{"compound": "NbWMoSe6", "space_group": "No. 156", "system": "on the lattice of NbWMoS6", "method": "vdW-DF3-opt1", "density of states within about 0.2 eV of the Fermi level [states/eV per atom]": 0.318}
{"compound": "UCo2P2", "space_group": "P4/nmm", "method": "LDA+SOC", "density of states within about 0.2 eV of the Fermi level [states/eV per atom]": 1.882, "largest spin moment on one atom [μB]": 0.961, "largest orbital moment on one atom, in size [μB]": 1.637}
{"compound": "SrEu4Ag5", "space_group": "No. 123", "method": "DFT-PBEsol", "remark": "doubtful", "density of states within about 0.2 eV of the Fermi level [states/eV per atom]": 1.322}
{"compound": "BaLaMn2S5", "space_group": "P4/mmm", "system": "-1.5% biaxial strain in the (001) plane", "method": "PBEsol+SOC", "density of states within about 0.2 eV of the Fermi level [states/eV per atom]": 0.407, "largest spin moment on one atom [μB]": 3.597, "largest orbital moment on one atom, in size [μB]": 0.004}
{"compound": "Pt3Au", "space_group": "No. 221", "method": "DFT-PBEsol", "density of states within about 0.2 eV of the Fermi level [states/eV per atom]": 1.050, "mean Fermi velocity [10⁵ m/s]": 4.033}
{"compound": "rocksalt HgO", "space_group": "No. 225", "system": "at 4 GPa", "method": "AM05", "density of states within about 0.2 eV of the Fermi level [states/eV per atom]": 0.378, "mean Fermi velocity [10⁵ m/s]": 3.362}
{"compound": "delafossite PdCoO2", "space_group": "No. 166", "system": "-2% uniaxial strain along [0001]", "method": "DFT-PBEsol", "density of states within about 0.2 eV of the Fermi level [states/eV per atom]": 0.152, "mean Fermi velocity [10⁵ m/s]": 5.598, "energy relative to the unstrained cell [meV/atom]": 6.291, "uniaxial stress, positive in tension [GPa]": -9.772}
{"compound": "MnP-type NiSi", "space_group": "Pnma", "system": "+4.5% shear strain between [001] and [010]", "method": "hybrid DFT (HSE06)", "density of states within about 0.2 eV of the Fermi level [states/eV per atom]": 0.193}
{"compound": "Y3IrAl3SnGe", "space_group": "No. 174", "method": "HISS", "density of states within about 0.2 eV of the Fermi level [states/eV per atom]": 0.198}
{"compound": "γ-ZrH", "space_group": "P42/mmc", "system": "-0.8% biaxial strain in the (001) plane", "method": "DFT (LDA)", "density of states within about 0.2 eV of the Fermi level [states/eV per atom]": 0.564, "energy relative to the unstrained cell [meV/atom]": 0.831, "mean in-plane stress, positive in tension [GPa]": -1.117}
{"compound": "CoPt6In", "space_group": "No. 123", "system": "+1% biaxial strain in the (001) plane", "method": "OFR2", "remark": "not the ground state", "density of states within about 0.2 eV of the Fermi level [states/eV per atom]": 1.062, "spin polarisation near the Fermi level [%]": -14.62, "largest spin moment on one atom [μB]": 2.128, "energy relative to the unstrained cell [meV/atom]": 2.408, "mean in-plane stress, positive in tension [GPa]": 2.408}
{"compound": "TiTaNiSi5", "space_group": "No. 123", "method": "HSE12", "density of states within about 0.2 eV of the Fermi level [states/eV per atom]": 0.305}
{"compound": "MgZrCo2", "space_group": "No. 225", "method": "OFR2", "density of states within about 0.2 eV of the Fermi level [states/eV per atom]": 0.359, "mean Fermi velocity [10⁵ m/s]": 3.294}
{"compound": "Ni4Sn3Sb", "space_group": "No. 8", "method": "DFT (r2SCAN)", "density of states within about 0.2 eV of the Fermi level [states/eV per atom]": 0.457}
{"compound": "NaCl-type HgSe", "method": "r²SCAN+D3(BJ)-ATM", "density of states within about 0.2 eV of the Fermi level [states/eV per atom]": 0.491, "mean Fermi velocity [10⁵ m/s]": 6.277}
{"compound": "URhGa", "space_group": "No. 189", "method": "DFT (r2SCAN)", "density of states within about 0.2 eV of the Fermi level [states/eV per atom]": 0.937, "spin polarisation near the Fermi level [%]": 43.25, "largest spin moment on one atom [μB]": 2.008}